Calculations on 1T-silicon ditelluride (wavelength: 1240, thickness: 10) with DFT (r2SCAN) yield a plasma energy (minimum over polarisation directions) of 2.10 eV, a ratio of the second-largest to the largest principal plasma energy of 1, a reflectivity R(λ = 1240 nm) of 50 %, a plasmonic FOM (−Re ε/Im ε) at 1240 nm of 0.00, a CIELAB lightness of 67 and a colour coordinate a* of 12. With r²SCAN+D4, we obtain for zirconium tritelluride (space group P21/m) a plasma energy (minimum over polarisation directions) of 0.67 eV, a ratio of the second-largest to the largest principal plasma energy of 0.45, a flat-surface absorptance averaged over the solar spectrum of 58 %, a plasmonic FOM (−Re ε/Im ε) at 633 nm of 0.00, a reflectivity R(λ = 633 nm) of 39 % and a 633 nm reflectivity contrast between light polarizations of 28 points. Calculations on Ba3AgBi4O12 (space group I4/mmm) with DFT (r2SCAN) yield a plasma energy (minimum over polarisation directions) of 3.21 eV, a ratio of the second-largest to the largest principal plasma energy of 1, a flat-surface absorptance averaged over the solar spectrum of 67 %, a daylight transmittance at a film thickness of 10 nm of 84 %, a plasmonic FOM (−Re ε/Im ε) at 633 nm of 0.00 and a reflectivity R(λ = 633 nm) of 6 %. Calculations on half-Heusler MgCuSn with DFT (r2SCAN) yield a plasma energy (minimum over polarisation directions) of 7.12 eV, a ratio of the second-largest to the largest principal plasma energy of 1, a flat-surface absorptance averaged over the solar spectrum of 31 %, a daylight transmittance at a film thickness of 10 nm of 70 %, a plasmonic FOM (−Re ε/Im ε) at 633 nm of 1.20 and a reflectivity R(λ = 633 nm) of 53 %. With DFT (r2SCAN), we obtain for rock-salt TiN (space group Fm-3m) a plasma energy (minimum over polarisation directions) of 7.85 eV, a ratio of the second-largest to the largest principal plasma energy of 1, a flat-surface absorptance averaged over the solar spectrum of 23 %, a daylight transmittance at a film thickness of 10 nm of 72 %, a plasmonic FOM (−Re ε/Im ε) at 633 nm of 3.90 and a reflectivity R(λ = 633 nm) of 86 %. Calculations on K2Cu3Se3 (space group P4/nmm) with r²SCAN+rVV10 yield a plasma energy (minimum over polarisation directions) of 0.43 eV, a ratio of the second-largest to the largest principal plasma energy of 1, a flat-surface absorptance averaged over the solar spectrum of 75 %, a daylight transmittance at a film thickness of 10 nm of 78 %, a plasmonic FOM (−Re ε/Im ε) at 633 nm of 0.00 and a reflectivity R(λ = 633 nm) of 18 %. With DFT (r2SCAN), we obtain for half-Heusler MgPtSb a plasma energy (minimum over polarisation directions) of 6.26 eV, a ratio of the second-largest to the largest principal plasma energy of 1, a flat-surface absorptance averaged over the solar spectrum of 40 %, a daylight transmittance at a film thickness of 10 nm of 73 %, a plasmonic FOM (−Re ε/Im ε) at 633 nm of 1.02 and a reflectivity R(λ = 633 nm) of 54 %. With DFT (r2SCAN), we obtain for KBa3Ta4O12 (space group Im-3m) a plasma energy (minimum over polarisation directions) of 4.34 eV, a ratio of the second-largest to the largest principal plasma energy of 1, a flat-surface absorptance averaged over the solar spectrum of 40 %, a daylight transmittance at a film thickness of 10 nm of 96 %, a plasmonic FOM (−Re ε/Im ε) at 633 nm of 2.72 and a reflectivity R(λ = 633 nm) of 70 %. With DFT (r2SCAN), we obtain for Hg2TeF5 (space group C2) (wavelength: 633, thickness: 10) a plasma energy (minimum over polarisation directions) of 0.02 eV, a ratio of the second-largest to the largest principal plasma energy of 0.99, a photon-energy span of the optically clear window above the lowest-lying plasmon mode of 1.53 eV, a reflectivity R(λ = 633 nm) of 38 %, a plasmonic FOM (−Re ε/Im ε) at 633 nm of 0.00 and a CIELAB lightness of 40. Calculations on LiTa8Mo4N16 (space group P4/mmm) (wavelength: 633, thickness: 10) with DFT (r2SCAN) yield a plasma energy (minimum over polarisation directions) of 1.70 eV, a ratio of the second-largest to the largest principal plasma energy of 1, a reflectivity R(λ = 633 nm) of 70 %, a plasmonic FOM (−Re ε/Im ε) at 633 nm of 0.00, a CIELAB lightness of 78 and a colour coordinate a* of 11. With DFT (r2SCAN), we obtain for Li2Ca5Sc4O10 (space group R-3m) a plasma energy (minimum over polarisation directions) of 0.20 eV, a ratio of the second-largest to the largest principal plasma energy of 1, a flat-surface absorptance averaged over the solar spectrum of 67 %, a daylight transmittance at a film thickness of 200 nm of 7 %, a plasmonic FOM (−Re ε/Im ε) at 555 nm of 0.00 and a reflectivity R(λ = 555 nm) of 12 %. Calculations on La2NiTe6 (space group Amm2) (wavelength: 633, thickness: 10) with DFT (r2SCAN) yield a plasma energy (minimum over polarisation directions) of 0.39 eV, a ratio of the second-largest to the largest principal plasma energy of 0.95, a reflectivity R(λ = 633 nm) of 45 %, a plasmonic FOM (−Re ε/Im ε) at 633 nm of 0.00, a CIELAB lightness of 66 and a colour coordinate a* of 7. Calculations on Ba4CaSb3O12 (space group Im-3m) with DFT (r2SCAN) yield a plasma energy (minimum over polarisation directions) of 2.09 eV, a ratio of the second-largest to the largest principal plasma energy of 1, a flat-surface absorptance averaged over the solar spectrum of 83 %, a daylight transmittance at a film thickness of 200 nm of 65 %, a plasmonic FOM (−Re ε/Im ε) at 555 nm of 0.00 and a reflectivity R(λ = 555 nm) of 9 %. With DFT (r2SCAN), we obtain for Ag6Al7O12 (space group P-31m) a plasma energy (minimum over polarisation directions) of 0.11 eV, a ratio of the second-largest to the largest principal plasma energy of 1, a flat-surface absorptance averaged over the solar spectrum of 69 %, a daylight transmittance at a film thickness of 10 nm of 81 %, a plasmonic FOM (−Re ε/Im ε) at 633 nm of 0.00 and a reflectivity R(λ = 633 nm) of 11 %. With DFT (PBEsol), we obtain for BaN4 (space group I4/mmm) (wavelength: 532, thickness: 10) a plasma energy (minimum over polarisation directions) of 3.32 eV, a ratio of the second-largest to the largest principal plasma energy of 0.95, a photon-energy span of the optically clear window above the lowest-lying plasmon mode of 1.10 eV, a reflectivity R(λ = 532 nm) of 66 %, a plasmonic FOM (−Re ε/Im ε) at 532 nm of 2.10 and a CIELAB lightness of 85. Calculations on Y2ZnO2 (space group I4/mmm) with DFT (r2SCAN) yield a plasma energy (minimum over polarisation directions) of 1.62 eV, a ratio of the second-largest to the largest principal plasma energy of 1, a flat-surface absorptance averaged over the solar spectrum of 49 %, a daylight transmittance at a film thickness of 10 nm of 68 %, a plasmonic FOM (−Re ε/Im ε) at 633 nm of 0.37 and a reflectivity R(λ = 633 nm) of 45 %. Calculations on Hf19N18 (space group R-3) (wavelength: 633, thickness: 10) with DFT (r2SCAN) yield a plasma energy (minimum over polarisation directions) of 4.23 eV, a ratio of the second-largest to the largest principal plasma energy of 1, a reflectivity R(λ = 633 nm) of 83 %, a plasmonic FOM (−Re ε/Im ε) at 633 nm of 2.04, a CIELAB lightness of 92 and a colour coordinate a* of -2. With DFT (r2SCAN), we obtain for SrTa3O8 (space group Amm2) a plasma energy (minimum over polarisation directions) of 0.53 eV, a ratio of the second-largest to the largest principal plasma energy of 0.47, a flat-surface absorptance averaged over the solar spectrum of 69 %, a daylight transmittance at a film thickness of 10 nm of 89 %, a plasmonic FOM (−Re ε/Im ε) at 633 nm of 0.00 and a reflectivity R(λ = 633 nm) of 20 %. With DFT (r2SCAN), we obtain for YSnSe3 (space group Imm2) a plasma energy (minimum over polarisation directions) of 1.02 eV, a ratio of the second-largest to the largest principal plasma energy of 0.56, a flat-surface absorptance averaged over the solar spectrum of 69 %, a daylight transmittance at a film thickness of 200 nm of 2 %, a plasmonic FOM (−Re ε/Im ε) at 555 nm of 0.00 and a reflectivity R(λ = 555 nm) of 30 %. Calculations on Li3Y13O10N6 (space group R3m) with DFT (r2SCAN) yield a plasma energy (minimum over polarisation directions) of 0.00 eV, a ratio of the second-largest to the largest principal plasma energy of 1, a flat-surface absorptance averaged over the solar spectrum of 47 %, a daylight transmittance at a film thickness of 10 nm of 96 %, a plasmonic FOM (−Re ε/Im ε) at 633 nm of 2.12 and a reflectivity R(λ = 633 nm) of 42 %. With DFT (r2SCAN), we obtain for cubic SrVO3 (space group Pm-3m) a plasma energy (minimum over polarisation directions) of 3.26 eV, a ratio of the second-largest to the largest principal plasma energy of 1, a flat-surface absorptance averaged over the solar spectrum of 67 %, a daylight transmittance at a film thickness of 10 nm of 92 %, a plasmonic FOM (−Re ε/Im ε) at 633 nm of 0.00 and a reflectivity R(λ = 633 nm) of 10 %. With DFT (r2SCAN), we obtain for Y2BiGaO5 (space group P-6m2) a plasma energy (minimum over polarisation directions) of 0.02 eV, a ratio of the second-largest to the largest principal plasma energy of 1, a flat-surface absorptance averaged over the solar spectrum of 55 %, a daylight transmittance at a film thickness of 10 nm of 67 %, a plasmonic FOM (−Re ε/Im ε) at 633 nm of 0.00 and a reflectivity R(λ = 633 nm) of 15 %. With DFT (PBEsol), we obtain for Sc17Ti18N36 (space group I-4m2) (wavelength: 633, thickness: 10) a plasma energy (minimum over polarisation directions) of 2.95 eV, a ratio of the second-largest to the largest principal plasma energy of 1, a photon-energy span of the optically clear window above the lowest-lying plasmon mode of 0.00 eV, a reflectivity R(λ = 633 nm) of 23 %, a plasmonic FOM (−Re ε/Im ε) at 633 nm of 0.00 and a CIELAB lightness of 54. With DFT (r2SCAN), we obtain for Li2ZnGa (space group F-43m) a plasma energy (minimum over polarisation directions) of 7.39 eV, a ratio of the second-largest to the largest principal plasma energy of 1, a flat-surface absorptance averaged over the solar spectrum of 27 %, a daylight transmittance at a film thickness of 10 nm of 83 %, a plasmonic FOM (−Re ε/Im ε) at 633 nm of 3.85 and a reflectivity R(λ = 633 nm) of 84 %.